* orthorhombic Gd2 Hf1 O5 [No. 63], temperature: 300: Boltzmann equation in PET-OMat, on a structure that the potential relaxed and DFT didn't (remark: without scattering by spins) average phonon thermal conductivity at 300 K from Boltzmann transport with an ML potential 7.76 W/mK, MLIP-BTE lattice thermal conductivity κL in the best-conducting direction at 300 K 9.12 W/mK, min. principal κL (300 K, BTE, MLIP) 5.49 W/mK, κL anisotropy (max/min) at 300 K from the phonon BTE with an ML potential 1.66, average isotopically pure lattice thermal conductivity at 300 K (BTE, machine-learning potential) 7.79 W/mK, 300 K lattice thermal conductivity (LTC) along a from the Peierls–Boltzmann equation using a machine-learned potential 9.12 W/mK
* orthorhombic Ca2Sb2O7 (calcium pyroantimonate) [No. 74], temperature: 300: Boltzmann equation in PET-MAD, on a structure that the potential relaxed and DFT didn't average phonon thermal conductivity at 300 K from Boltzmann transport with an ML potential 4.82 W/mK, MLIP-BTE lattice thermal conductivity κL in the best-conducting direction at 300 K 5.13 W/mK, min. principal κL (300 K, BTE, MLIP) 4.44 W/mK, κL anisotropy (max/min) at 300 K from the phonon BTE with an ML potential 1.16, average isotopically pure lattice thermal conductivity at 300 K (BTE, machine-learning potential) 4.84 W/mK, MLIP-predicted mean relative line width of the phonon modes at 300 K from the Peierls-Boltzmann equation 2.69 %
* tetragonal Be1 Cd1 Se2 [No. 122], temperature: 300: Boltzmann equation in PET-MAD, on a structure that the potential relaxed and DFT didn't average phonon thermal conductivity at 300 K from Boltzmann transport with an ML potential 7.62 W/mK, MLIP-BTE lattice thermal conductivity κL in the best-conducting direction at 300 K 8.11 W/mK, min. principal κL (300 K, BTE, MLIP) 6.63 W/mK, κL anisotropy (max/min) at 300 K from the phonon BTE with an ML potential 1.22, average isotopically pure lattice thermal conductivity at 300 K (BTE, machine-learning potential) 7.87 W/mK, MLIP-predicted mean relative line width of the phonon modes at 300 K from the Peierls-Boltzmann equation 0.85 %
* alpha-zinc phosphate, temperature: 300: Boltzmann equation in PET-MAD, on a structure that the potential relaxed and DFT didn't average phonon thermal conductivity at 300 K from Boltzmann transport with an ML potential 2.01 W/mK, MLIP-BTE lattice thermal conductivity κL in the best-conducting direction at 300 K 2.28 W/mK, min. principal κL (300 K, BTE, MLIP) 1.56 W/mK, κL anisotropy (max/min) at 300 K from the phonon BTE with an ML potential 1.46, average isotopically pure lattice thermal conductivity at 300 K (BTE, machine-learning potential) 2.02 W/mK, MLIP-predicted mean relative line width of the phonon modes at 300 K from the Peierls-Boltzmann equation 3.41 %